DFT results

a Si dangling bond (backed by three Si) near the interface of HfO2 on Si(001), 0.7 Å into the Si from interface 2, the lower (001) face of Si against HfO2, total charge 0, reaction: Si-F + H2O → Si-OH + HF; HSE (remark: one path at one site in one model; an end point may not be fully relaxed; more than one step, with one saddle converged; not checked against measurements); TS energy vs. isolated neutral passivated site + H2O(g): 0.24 eV